DFT results

- CaCd₂As₂ in #164, electrons as charge carriers: HSE06 with spin–orbit coupling Seebeck coefficient at 300 K (doping 1e+18 per cm³) -193 μV/K, Seebeck coefficient at 300 K (doping 1e+19 per cm³) -69 μV/K, Seebeck coefficient at 300 K (doping 1e+20 per cm³) -41 μV/K
- tetragonal rubidium hexabromotellurate, electrons as charge carriers: HSE06 with spin–orbit coupling Seebeck coefficient at 300 K (doping 1e+18 per cm³) -522 μV/K, Seebeck coefficient at 300 K (doping 1e+19 per cm³) -326 μV/K, Seebeck coefficient at 300 K (doping 1e+20 per cm³) -146 μV/K, Seebeck coefficient at 300 K (doping 1e+21 per cm³) -40 μV/K
- Tl₆TeO₁₂ in #148, electrons as charge carriers: r2SCAN with spin–orbit coupling (remark: The undoped crystal's own electrons and holes change the coefficient by 10 μV/K or more up to 10¹⁸ per cm³ at 300 K, up to 10¹⁹ at 600 K and up to 10¹⁹ at 900 K, and the second set's often at heavier doping and lower temperature too. Those values hang on the gap, and on giving electrons and holes the same relaxation time. r2SCAN usually makes a gap too narrow. HSE06 gives these bands a gap of 0.81 eV) Seebeck coefficient at 300 K (doping 1e+18 per cm³) -125 μV/K, Seebeck coefficient at 300 K (doping 1e+19 per cm³) -92 μV/K, Seebeck coefficient at 300 K (doping 1e+20 per cm³) -24 μV/K
- UOF₄ (uranium oxytetrafluoride) in #160, p-type carriers: r2SCAN with spin–orbit coupling (remark: The holes are so heavy that they may hop rather than move in bands, which the calculation assumes) Seebeck coefficient at 300 K (doping 1e+18 per cm³) 832 μV/K, Seebeck coefficient at 300 K (doping 1e+19 per cm³) 634 μV/K, Seebeck coefficient at 300 K (doping 1e+20 per cm³) 435 μV/K, Seebeck coefficient at 300 K (doping 1e+21 per cm³) 237 μV/K
- RbCd(CO₃)F in #187, electrons as charge carriers: HSE06 with spin–orbit coupling Seebeck coefficient at 300 K (doping 1e+18 per cm³) -387 μV/K, Seebeck coefficient at 300 K (doping 1e+19 per cm³) -198 μV/K, Seebeck coefficient at 300 K (doping 1e+20 per cm³) -60 μV/K
- Y₂MgSe₄ in #227, electrons as charge carriers: r2SCAN with spin–orbit coupling Seebeck coefficient at 300 K (doping 1e+18 per cm³) -373 μV/K, Seebeck coefficient at 300 K (doping 1e+19 per cm³) -186 μV/K, Seebeck coefficient at 300 K (doping 1e+20 per cm³) -58 μV/K
- ZnC4O4·2H2O in C2/c, holes: r2SCAN with spin–orbit coupling (remark: The holes are so heavy that they may hop rather than move in bands, which the calculation assumes) Seebeck coefficient at 300 K (doping 1e+18 per cm³) 752 μV/K, Seebeck coefficient at 300 K (doping 1e+19 per cm³) 553 μV/K, Seebeck coefficient at 300 K (doping 1e+20 per cm³) 356 μV/K, Seebeck coefficient at 300 K (doping 1e+21 per cm³) 160 μV/K
- Cu₂BeSnTe₄ in #82, electrons as charge carriers: r2SCAN with spin–orbit coupling (remark: The undoped crystal's own electrons and holes change the coefficient by 10 μV/K or more up to 10¹⁸ per cm³ at 300 K, up to 10¹⁹ at 600 K and up to 10²⁰ at 900 K, and the second set's often at heavier doping and lower temperature too. Those values hang on the gap, and on giving electrons and holes the same relaxation time. r2SCAN usually makes a gap too narrow. HSE06 gives these bands a gap of 0.57 eV) Seebeck coefficient at 300 K (doping 1e+18 per cm³) -217 μV/K, Seebeck coefficient at 300 K (doping 1e+19 per cm³) -199 μV/K, Seebeck coefficient at 300 K (doping 1e+20 per cm³) -82 μV/K, Seebeck coefficient at 300 K (doping 1e+21 per cm³) -28 μV/K
- Bi₂SeS₂ in #166, electrons as charge carriers: r2SCAN with spin–orbit coupling (remark: The undoped crystal's own electrons and holes change the coefficient by 10 μV/K or more up to 10¹⁸ per cm³ at 600 K and up to 10¹⁹ at 900 K, and the second set's often at heavier doping and lower temperature too. Those values hang on the gap, and on giving electrons and holes the same relaxation time. r2SCAN usually makes a gap too narrow. HSE06 gives these bands a gap of 0.62 eV) Seebeck coefficient at 300 K (doping 1e+18 per cm³) -326 μV/K, Seebeck coefficient at 300 K (doping 1e+19 per cm³) -151 μV/K, Seebeck coefficient at 300 K (doping 1e+20 per cm³) -51 μV/K
- langasite-type La₃Ga₅ZrO₁₄, p-type carriers: r2SCAN with spin–orbit coupling Seebeck coefficient at 300 K (doping 1e+18 per cm³) 737 μV/K, Seebeck coefficient at 300 K (doping 1e+19 per cm³) 539 μV/K, Seebeck coefficient at 300 K (doping 1e+20 per cm³) 343 μV/K, Seebeck coefficient at 300 K (doping 1e+21 per cm³) 155 μV/K
- Pb₄SeBr₆ in #44, electrons as charge carriers: HSE06 with spin–orbit coupling Seebeck coefficient at 300 K (doping 1e+18 per cm³) -438 μV/K, Seebeck coefficient at 300 K (doping 1e+19 per cm³) -251 μV/K, Seebeck coefficient at 300 K (doping 1e+20 per cm³) -117 μV/K, Seebeck coefficient at 300 K (doping 1e+21 per cm³) -29 μV/K
- LiInGeO4 in Pnma, electrons: r2SCAN with spin–orbit coupling Seebeck coefficient at 300 K (doping 1e+18 per cm³) -356 μV/K, Seebeck coefficient at 300 K (doping 1e+19 per cm³) -171 μV/K, Seebeck coefficient at 300 K (doping 1e+20 per cm³) -48 μV/K